{"formula": "amorphous Y2Si2O7", "case": "reaction Y-O + H2O → Y-OH + H-O of one molecule with one Y-O bond, at one 2.37 Å bond picked as typical, with the attacked Y bonded to 7 O, and the leaving O to 1 Si and 2 Y at angles of 87° and 129° to the bond, with the molecule beside it, before it reacts", "xc": "r2SCAN+rVV10", "remark": "a learned potential made the glass; other bonds change too", "Y–O distance (attacked atom to leaving atom) [Å]": 2.65, "distance between the attacked Y and the O of the molecule [Å]": 2.45, "separation of the migrating hydrogen from the molecule-derived oxygen [Å]": 0.98, "internuclear distance r from the migrating H to the leaving-group O [Å]": 2.36}